orthorhombic AlGa₂Ca₅ in #69 by r2SCAN+SOC → near-Fermi-level density of states (DOS, window half-width ≈ 0.4 eV) 0.735 states/eV per atom
β-Nb₂C by optB88-vdW → near-Fermi-level density of states (DOS, window half-width ≈ 0.4 eV) 0.527 states/eV per atom
YRuP in P-62m by vdW-DF3-opt1 → near-Fermi-level density of states (DOS, window half-width ≈ 0.4 eV) 0.349 states/eV per atom
monoclinic YbH₂O₂Cl in #11 by HSE06 → near-Fermi-level density of states (DOS, window half-width ≈ 0.4 eV) 0.388 states/eV per atom
rock-salt GaTe in #225, S_Te, 1 in 27 by PBEsol (remark: doubtful) → near-Fermi-level density of states (DOS, window half-width ≈ 0.4 eV) 0.447 states/eV per atom
tetragonal Ag₂BaBSe₄ in #121 by rev-vdW-DF2 → near-Fermi-level density of states (DOS, window half-width ≈ 0.4 eV) 0.346 states/eV per atom
AlB2-type MoB₂, Al_B, 1 in 16 by LDA → near-Fermi-level density of states (DOS, window half-width ≈ 0.4 eV) 0.477 states/eV per atom
tetragonal AlCuLaSi₂ in #119, La_Al⁰, 25-atom cell by SG4 → near-Fermi-level density of states (DOS, window half-width ≈ 0.4 eV) 0.409 states/eV per atom
WC-type RuB, Bi_Ru, 1 in 18 by rMGGAC → near-Fermi-level density of states (DOS, window half-width ≈ 0.4 eV) 0.295 states/eV per atom
orthorhombic Ti₄La₃O₁₂ in #38, V_O⁰ (site 4 of 5), 38-atom cell by SOGGA → near-Fermi-level density of states (DOS, window half-width ≈ 0.4 eV) 0.331 states/eV per atom
rhombohedral Cu₅Rh₃ in #166 by r2SCAN+SOC → near-Fermi-level density of states (DOS, window half-width ≈ 0.4 eV) 0.868 states/eV per atom
monoclinic RaAs₃ in #12, La_Ra, 1 in 8 by r²SCAN → near-Fermi-level density of states (DOS, window half-width ≈ 0.4 eV) 0.200 states/eV per atom